LiLuO$_2$ in I4$_1$/amd, tetragonal by DFT-PBEsol -> formation energy per atom -3.0 eV per atom
Al$_4$AsP$_3$ in P-43m, cubic by DFT-PBEsol -> formation energy per atom -0.5 eV per atom
LaPdPb$_2$ in P4/mmm, tetragonal by optB88-vdW -> formation energy per atom -0.4 eV per atom
Lu$_2$VPO$_8$ in I-4m2, tetragonal by DFT-PBEsol -> formation energy per atom -3.1 eV per atom
TaIrCo$_2$ in P4/mmm, tetragonal by DFT-r2SCAN -> formation energy per atom -0.3 eV per atom
NbTaMo$_2$ in Fm-3m, cubic by DFT-PBEsol -> formation energy per atom -0.2 eV per atom
ZrVGe$_2$ in P4/mmm, tetragonal by SevenNet-l3i5 (machine-learned potential) -> formation energy per atom -0.3 eV per atom
Pb$_3$CdTe$_4$ in R-3m, rhombohedral by PET-OMAD-S (machine-learned potential) -> formation energy per atom -0.3 eV per atom
RuWN in P4/nmm, tetragonal by LAK (remark: doubtful: it includes the strain energy of another functional's geometry) -> formation energy per atom 0.0 eV per atom
K$_2$SrC$_2$O$_6$ in R-3m, rhombohedral by DFT-r2SCAN -> formation energy per atom -2.2 eV per atom
NbWGe$_4$ in P4/mmm, tetragonal by MACE-MPA-0 (machine-learned potential) -> formation energy per atom -0.1 eV per atom
Nb$_2$AsP$_3$ in Cm, monoclinic by DFT-PBEsol -> formation energy per atom -0.7 eV per atom